When the rock-salt ZrN(001) / bcc W(110) junction (listed from the bottom up, matched at 4:6 surface cells, strained by up to 1.8%, each crystal's close-packed rows turned from the last one's by 11°) is calculated with DFT-r2SCAN (remark: an idealized interface), the net Q_Bader/A of the bottom ZrN is 1.6 e/nm² and the net sheet charge density of the upper W (Bader partitioning) is -1.6 e/nm².

We ran DFT-r2SCAN on the rock-salt ZrN(001) / hcp Ru(0001) junction (listed from the bottom up, matched at 3:5 surface cells, strained by up to 1.1%, each crystal's close-packed rows turned from the last one's by 14°) (remark: an idealized interface) and found that its net Q_Bader/A of the bottom ZrN is 2.9 e/nm² and its net sheet charge density of the upper Ru (Bader partitioning) is -2.9 e/nm².

When the rock-salt ZrN(001) / bcc Mo(110) junction (listed from the bottom up, matched at 4:6 surface cells, strained by up to 1.5%, each crystal's close-packed rows turned from the last one's by 11°) is calculated with DFT-r2SCAN (remark: an idealized interface), the net Q_Bader/A of the bottom ZrN is 1.2 e/nm² and the net sheet charge density of the upper Mo (Bader partitioning) is -1.2 e/nm².